Simulation summary

Q: What does SCAN give for monoclinic GaAlTa2B2 (Pm) (remark: doubtful: it includes the strain energy of another functional's geometry)?
A: The ΔE_mix vs. Cmcm TaAlB and Cmcm TaGaB is -11.57 meV/atom.